Calculated properties

ωB97M-V/C-PCM//B3LYP-D4 run on aqueous cleavage of the Si-O bond of SiH(SiH3)2-OH (a cluster model of silicon) by water (helped by H3PO4), 1 M etchant, 3 more waters treated explicitly, associative channel (remark: this method missed its lab check) finished: Gibbs energy of the reactant complex relative to the separated reactants (25 °C) = 14.8 kJ/mol, Gibbs energy of the first transition state relative to the separated reactants (Si-O forms and H transfer, 25 °C) = 67.0 kJ/mol, Gibbs energy of the intermediate relative to the separated reactants (adduct, 25 °C) = 62.4 kJ/mol, Gibbs energy of the product complex relative to the separated reactants (25 °C) = 25.6 kJ/mol
r2SCAN molecular dynamics run on uncovered Al(100) substrate, one impact of a neutral 50 eV Ar atom, normal impact on a slab at 0 K, aimed 0.1 Å away from the topmost Al, with a top Al atom 0.10 Å off the incident axis and another Al, 2.1 Å deep, 1.90 Å off it (remark: the slab is thin for this impact; one trajectory, not a mean) finished: kinetic energy of the reflected Ar = 2.46 eV, share of its energy that the reflected Ar keeps = 4.9 %, exit angle of the reflected Ar (from the normal) = 2 degrees, scattering angle of the reflected Ar (from its incident direction) = 178 degrees
LAK on r2SCAN geometries run on amorphous In-Ga-Zn-O (In:Ga:Zn = 1:3:6), O atom (bonded to 1 In, 1 Ga and 1 Zn; 2.86 Å from the defect) at an O vacancy holding one H (charge -1; as H on metal; the missing O was bonded to 4 Zn; nearest metals Zn at 1.6 Å, Zn at 1.8 Å, Zn at 1.8 Å, Zn at 2.3 Å and Zn at 3.1 Å) (remark: such values missed their lab check; a learned potential made the glass; metals trap two of the electrons, and in HSE06 such forms are almost never as stable as charge +1) finished: quadrupole coupling C_Q of ¹⁷O = 5.13 MHz
rev-vdW-DF2 run on reaction Ru(chd)(CO)3* → Ru(cyclo[CH2CHCHCHCHCH])(CO)3* + H* on Al-terminated RuAl(100) precovered with 22.3 Ru per nm², 1.61 nm² cell, chd: 1,3-cyclohexadiene (remark: this method missed its lab check on clean surfaces' barriers; the surface itself rearranges; the layer rearranges into a higher form than its reference, and a lower one may exist; an adsorbate's ring lies on the surface, and has nearly left its metal; it may split as it lands; the program warned about an electronic state; the search may have missed a lower arrangement of the layer; further bonds break past the saddle) finished: activation barrier from the adsorbed reactant = 0.19 eV
ωB97M-V/SMD//B3LYP-D4 run on OH⁻-induced splitting of the Si–N bond of the water-solvated silicon nitride cluster Si(OH)3-NHSiH3, 1 M etchant, 4 more waters treated explicitly, associative channel (remark: this method missed its lab check; ωB97M-V's Si-N barriers are far below those from measured etch rates) finished: gas-phase electronic part of the Gibbs energy barrier at 25 °C = 37.3 kJ/mol, continuum solvation part of the Gibbs energy barrier at 25 °C = 13.9 kJ/mol, zero-point part of the Gibbs energy barrier at 25 °C = -0.7 kJ/mol, thermal enthalpy part of the Gibbs energy barrier at 25 °C = -7.8 kJ/mol, entropic (-TΔS) part of the Gibbs energy barrier at 25 °C = 18.8 kJ/mol
DD-RSH-CAM run on rhombohedral Bi2Se3, Si substituting for Se, Wyckoff position 6c, coordinated by 3 Bi at an average distance of 2.85 Å finished: distance from the Si atom to its nearest neighbour, Se (charge +4) = 2.36 Å, displacement of the Si atom from the lattice site (charge +4) = 2.20 Å, distance from the Si atom to its nearest neighbour, Se (charge 0) = 2.38 Å, displacement of the Si atom from the lattice site (charge 0) = 0.44 Å
r2SCAN meta-GGA run on polar orthorhombic (Pca21) Hf0.5Zr0.5O2 with Ho on 12.5% of the cation sites and compensating vacancies on 3.12% of the O sites, at zero stress, single quasirandom Hf14Zr14Ho4O62 supercell without domain walls, tensor axes: 1 long axis, 3 along P (P = 0 in fluorite) (remark: not checked against measurements; functionals disagree widely) finished: piezoelectric constant e33 = -0.56 C/m²
r2SCAN meta-GGA run on diamond-cubic Ge (space group Fd-3m), Al on Ge's site next to S on Ge's site, net spin 0 μB at charge +1 and 1 μB at charge 0 (remark: depends on the cell's size) finished: mass-weighted displacement ΔQ between the charge states (+1/0) = 1.04 amu^½ Å, largest displacement of an atom between the charge states (+1/0) = 0.05 Å
RPBE on PBEsol geometries run on Mo (space group Im-3m), S replacing Mo at a ⟨100⟩ dislocation of edge character, b = ⟨100⟩, line direction ⟨011⟩, slip plane (011), defect spacing of 8.9 Å along the line (remark: the same calculation in r2SCAN missed its lab check in other metals) finished: binding energy to the dislocation (positive if they attract) = 2.69 eV
harmonic transition-state theory on optB88-vdW//rev-vdW-DF2 run on reaction Ru(tmm)(CO)3* → Ru(tmm)(CO)2* + CO* on Ru(10-15) precovered with 8.9 NH per nm², 1.69 nm² cell, tmm: trimethylenemethane (remark: the same calculation in rev-vdW-DF2 missed its lab check on clean surfaces' barriers; may be too fast, as any rise to the separated fragments isn't counted) finished: log10 of the forward rate constant in s⁻¹ (200 °C) = 10.8, log10 of the forward rate constant in s⁻¹ (300 °C) = 11.2, log10 of the forward rate constant in s⁻¹ (400 °C) = 11.4, log10 of the reaction probability per collision from the gas (300 °C, if the layer doesn't block it) = 0.0
HSE06 hybrid DFT run on baddeleyite (ZrO2), Mo substituting for Zr, spin-1/2 center with charge +1 and roughly C1 symmetry finished: net spin on all the Mo atoms = 0.82 electrons, net spin on all the O atoms = 0.15 electrons, net spin on all the Zr atoms = 0.03 electrons
r2SCAN with a full core hole run on amorphous gallium-zinc oxide (5:1 Ga:Zn), O atom (neighbours Ga at 1.89 Å (which has 5 O), Ga at 1.96 Å (6 O), Ga at 1.98 Å (5 O), Ga at 2.04 Å (5 O)), pristine structure from quench run 8, 1 eV line broadening, absolute energy scale set by the measured peak of ZnO (remark: such values missed their lab check; a learned potential made the glass) finished: onset of the O K-edge absorption (where the cross-section reaches 0.25 Mb) = 533.32 eV, centroid of the O K-edge absorption (over 528 to 548 eV) = 539.43 eV, peak energy of the O K-edge absorption (1st of 2 peaks) = 535.2 eV, peak energy of the O K-edge absorption (2nd of 2 peaks) = 539.8 eV